Calculated properties

[PBEsol] YBa2Cu3O7 (yttrium barium copper oxide) (space group Pmmm, no. 47), uniaxial strain ε = +1% along [100] (remark: doubtful): average DOS within approximately ±0.4 eV of the Fermi level = 0.384 states/eV per atom, E(ε) − E(0) = 0.374 meV atom⁻¹
[LDA (VWN)] Si8C7Ge (space group P3m1, no. 156), P = 4 GPa: average DOS within approximately ±0.4 eV of the Fermi level = 0.111 states/eV per atom
[rev-vdW-DF2] Sn2Ta4C3Ge3 (space group P3m1, no. 156): average DOS within approximately ±0.4 eV of the Fermi level = 0.582 states/eV per atom
[optB88-vdW] Cu2PBr (space group P-6m2, no. 187): average DOS within approximately ±0.4 eV of the Fermi level = 0.371 states/eV per atom